DFT results

| compound | symmetry | experimental value | theory | result |
|---|---|---|---|---|
| triclinic HfSc₂O₅ | P1̄, No. 2 | - | r²SCAN | crystal density 6.23 g/cm3; formation energy with respect to competing phases 38 meV atom⁻¹; cohesive energy E_c 7.38 eV/atom |
| tetragonal Ga₅CoCa | P4/mmm, No. 123 | - | r²SCAN | crystal density 6.22 g/cm3; formation energy with respect to competing phases 71 meV atom⁻¹; cohesive energy E_c 3.30 eV/atom; D(E_F) 0.36 per eV per atom |
| triclinic Hf₁₀Y₉N₂₀ | P1̄, No. 2 | - | r²SCAN | crystal density 9.31 g/cm3; formation energy with respect to competing phases 13 meV atom⁻¹; cohesive energy E_c 7.00 eV/atom; D(E_F) 0.18 per eV per atom |
| L10 iron platinum | P4/mmm, No. 123 | FePt (tetraferroplatinum, P4/mmm): density = 15.07 g/cm³ | r²SCAN | crystal density 14.98 g/cm3; formation energy with respect to competing phases -49 meV atom⁻¹; cohesive energy E_c 5.51 eV/atom; D(E_F) 0.62 per eV per atom |